crystal	symmetry	system	theory	remark	result
amorphous multicomponent oxide with In, Ga and Zn cations in a mole ratio of 1:4:1	-	Ga atom (neighbours O at 1.87, 1.93, 2.00, 2.00 and 2.02 Å; nearest metal Ga at 2.77 Å; 2.17 Å from the defect) at an O vacancy (charge +2; the missing O was bonded to 1 In and 2 Ga; nearest metals In at 1.8 Å, Ga at 2.2 Å, Ga at 2.5 Å, In at 3.2 Å and Ga at 3.5 Å)	LAK on r²SCAN geometries	such values missed their lab check; a learned potential made the glass; includes a lasting rearrangement of the glass	quadrupole coupling C_Q of ⁷¹Ga 15.9 MHz; field-gradient asymmetry η 0.53
OH-covered a-SiO₂ with 4.1 OH sites per nm²	-	reaction O-H* + O-Ta(OEt)4* → (O)2Ta(OEt)3* + EtOH (later ligand exchange; following O-H* + Ta(OEt)5 → O-Ta(OEt)4* + EtOH; the grafted Ta is bonded to one O and one OH of the surface), 1.45 nm² cell	HSE06-D3(BJ)//r²SCAN+rVV10	one patch of a glass that a learned potential made	computed gap of the thin slab with its surface states (before the step) 5.97 eV; highest occupied level of the slab (before the step, relative to vacuum) -7.31 eV; lowest unoccupied level of the slab (before the step, relative to vacuum) -1.35 eV; computed gap of the thin slab with its surface states (at the transition state) 6.25 eV; computed gap of the thin slab with its surface states (after the step, with any gaseous product gone) 6.36 eV; highest occupied level of the slab (after the step, with any gaseous product gone, relative to vacuum) -7.63 eV
polar Pca2₁ Hf₀.₅Zr₀.₅O₂ with cation-site fractions of 3.12% Sr and 3.12% W	-	stress-free, one quasi-random Hf15Zr15SrWO64 cell	HSE06 on r²SCAN+rVV10 geometries	not checked against measurements	computed band gap (counting any defect levels) 3.9 eV
monoclinic HfO2	P21/c	La on Hf's site next to interstitial H, charge +1, C1 symmetry, local vibrational mode: the 2nd highest of 2, a bend or wag of H across its bond to O	r2SCAN	-	share of the mode's kinetic energy (on the defect's H) 0.83; share of the mode's kinetic energy (on an O 0.98 Å from the defect's H) 0.07
slab of Si(111) whose top-layer atoms are each capped with one H	-	etch step H2O2(g) → H2O (near the surface, with no covalent bond to it) + O (on a further Si), with the surface's Si-Si parted, and Si-H formed (the first reaction of H2O2 near the Si-Si back bond of (*Si)3Si(OH)), 1.15 nm² cell	rev-vdW-DF2//r²SCAN+rVV10	not checked against measurements	adsorption energy before reaction (negative if bound) -0.42 eV; reaction energy (from the separated reactants to the product) -3.15 eV
bare Ge(100), with buckled dimers (p(2×2))	-	C atom (bonded to 2 O and C) of intact adsorbed EtCOOH, coverage 0.78 per nm²	PBEsol ΔSCF on r²SCAN+rVV10 geometries	less sure, as electrons probably drifted into a level that the hole pulls down	core-level C 1s binding energy (from the vacuum level of the adsorbate-free surface, calibrated to one measured line) 292.94 eV
As_2O≡Ga• defect near the interface of Al₂O₃ on cation-ended In₀.₅Ga₀.₅As(001)	-	0.5 Å into the In0.5Ga0.5As from interface 1, the upper cation-terminated (001) face of In0.5Ga0.5As against Al2O3, total charge 0, reaction: among the atoms of Ga• + HCl, a step that breaks As-In, In-O, O-Al and Cl-H and forms In-O, In-Cl, Ga-H and Al-O	HISS	one path at one site in one model; a more direct path may be much lower; the reactants have a lower arrangement; not checked against measurements	forward barrier 0.29 eV
SiC	#216	C_i at the C core of the Lomer edge dislocation, Burgers vector 1/2⟨110⟩, line along ⟨110⟩, glide plane (001), core structure: 5/7 ring, one defect per 12.3 Å of line	dielectric-dependent r²SCAN hybrid on r²SCAN geometries	the same calculation in r2SCAN missed its lab check in Si; may be much too strong, as the cell's other dislocations add to the shear; the crystal between the cell's cores is strongly sheared	binding energy to the dislocation (positive if they attract, charge +1) 2.82 eV